DFT results

| Crystal | Case | Functional | Remark | Result |
|---|---|---|---|---|
| Si-O cleavage in SiF3-OPO(OH)2 (cluster model of PSG, etchant: HF2⁻, solvent: water) | 3 added explicit waters, c(etchant) = 1 mol/L, along the associative path | r2SCAN-D4/SMD//B3LYP-D4 | this method missed its lab check | relative Gibbs energy of intermediate 3 (adduct, 25 °C, separated reactants = 0) -91.9 kJ/mol; ΔG(separated reactants → TS4) at 25 °C (H transfer with Si–O bond breaking) -60.0 kJ/mol; free energy of the adduct INT4 relative to the isolated reactants at 25 °C -83.8 kJ/mol; Gibbs energy of the fifth transition state relative to the separated reactants (Si-F forms and H transfer, 25 °C) -56.1 kJ/mol; Gibbs energy change from the separated reactants to the fifth intermediate (adduct) at 25 °C -113.2 kJ/mol; ΔG(isolated reactants → TS6) at 25 °C with the Si-O bond breaking in TS6 -85.6 kJ/mol |
| tellurium-doped Hf0.5Zr0.5O2 in the polar Pca2_1 phase, Te on 12.5% of cation sites | zero pressure, one Hf14Zr14Te4O64 SQS | DFT (LDA) | - | average clamped static dielectric constant 26.4; long-axis (a) static dielectric constant, strain-clamped 26.3; clamped static relative permittivity along b 28.5; static dielectric constant along the polar c axis at fixed strain 24.5 |
| Si impurity at the hcp Ru (20-21)[1-210] symmetric tilt GB | areal solute density 1.39 atoms/nm² | RPBE | the same calculation in r2SCAN missed its lab check | minimum segregation energy over all sites, relative to the most stable bulk Ru site (negative if bound) -0.64 eV |
| In substituting for one Rh atom 4.5 Å beneath the stepped Rh(211) surface | - | r2SCAN+rVV10 on rescaled rev-vdW-DF2 geometries | the same calculation in rev-vdW-DF2 missed its lab check on pure metals; the slab may have a lower magnetic state | ΔE for host + InH3(g) → host with In in place of one Rh + 3/2 H2(g) + Rh(s) -2.28 eV |
| fluorinated silica glass (SiOF) at 7 at.% F (simulated as Si36F8O68) | reaction Si-F + NH3 → Si-NH2 + HF of one molecule with one Si-F bond, for a single 1.58 Å bond judged typical, the attacked silicon binding fluorine at 1.58 Å and three oxygen atoms at 1.60, 1.62 and 1.62 Å, the leaving fluorine binding 1 Si | rev-vdW-DF2 on r2SCAN+rVV10 geometries | the same calculation in r2SCAN+rVV10 missed its lab check on reaction energies; the glass is a bond-switching model | reaction energy (relative to the gas-phase molecule and pristine glass, by-product in the gas phase, negative if exothermic) 0.73 eV |
| O absorbed interstitially just beneath the CoAl(110) surface with Al/Co termination | 1.5 O atoms/nm², lowest-energy site 2.15–4.3 Å below the surface | BEEF-vdW on rescaled rev-vdW-DF2 geometries | the same calculation in rev-vdW-DF2 missed its lab check on pure metals | reaction energy for H2O(g) → O(absorbed) + H2(g) (negative if exothermic) 2.27 eV; ΔE vs. O(ads) 3.01 eV |
| Au4 cluster adsorbed on the clean (-111) surface of monoclinic HfO2 | without surface reaction | DFT-PBEsol | the same calculation in r2SCAN+rVV10 missed its lab check; the flat form isn't level | energy of the heaped or upright form less the flat-lying form 0.02 eV |
| EtNH2 adsorbed on α-cristobalite SiO2(101) with 2.4 OSiMe3 and 2.4 OH per nm² | non-dissociative adsorption, θ = 0.61 nm⁻² | HSE06-D3//r2SCAN+rVV10 | not checked against measurements; distant slab atoms move, so it may depend on the cell's size; one of several forms of this termination | adsorption energy, negative when adsorption is favourable -0.84 eV |